First-principles data

| crystal | symmetry | case | theory | total magnetic moment difference (cell with one vacancy minus perfect cell) [Bohr magnetons] |
|---|---|---|---|---|
| quadruple perovskite CaCu3Ti4O12 | - | neutral oxygen-site vacancy (V_O) | PBEsol | 0.66 |
| Ge1 Hg1 Sb2 | I-42d, #122 | neutral mercury-site vacancy (V_Hg) | r²SCAN+rVV10 | 0.00 |
| manganese cobalt silicide Mn3CoSi4 | R3, #146 | neutral cobalt-site vacancy (V_Co) | r2SCAN | -1.49 |
| Ge3 Sb1 Te6 | P21/m, #11 | neutral antimony-site vacancy (V_Sb) | r²SCAN+rVV10 | 0.00 |